Simulation summary

Compound & Space group & Case & Theory & Remark & Result \\
\hline
Cu1 Mg2 Sc2 & I4/mmm, No. 139 & - & DFT-LDA & - & D(E) averaged from about 0.2 eV below to about 0.2 eV above E$_F$ 0.940 states/eV per atom; G$_{Hill}$ 29.23 GPa; VRH Young's modulus 75.67 GPa; C$_{11}$ 106.9 GPa; C$_{12}$ 42.39 GPa; C$_{13}$ 55.38 GPa \\
Ge1 Hf1 Pd1 Si1 & Pmn2$_1$, No. 31 & - & HISS & - & V/N 17 Å^3/atom \\
Br6 Cd1 Cs1 Sc1 & P312, No. 149 & - & HSE06 hybrid DFT & - & lowest optical phonon frequency at Γ (imaginary shown as negative) 32.77 cm⁻¹ \\
Ti3Nb3Pt2 & Pmm2 & - & HSE06 hybrid DFT & - & D(E) averaged from about 0.2 eV below to about 0.2 eV above E$_F$ 0.412 states/eV per atom \\
Ca1 Sn1 Te2 & P4/mmm, No. 123 & -4.5% (001) biaxial strain & SOGGA11 & - & energy relative to the unstrained structure 64.44 meV per atom; average in-plane normal stress (+ tensile, − compressive) -7.936 GPa \\
Mg2LiTlSe4 & Cm & - & r2SCAN meta-GGA & - & mean distance between the thallium site and the 4 closest atoms 2.683 Å \\
Mo1 Si8 Ti1 W2 & Pmmm, No. 47 & - & DFT-LDA & doubtful: it includes the strain energy of another functional's geometry & formation enthalpy -0.5 eV per atom \\
Co1 F6 Rb1 & R-3m, No. 166 & lattice fixed to that of RbIrF$_6$ & DFT (PBEsol) & - & net magnetization 0.2 μ_B/atom \\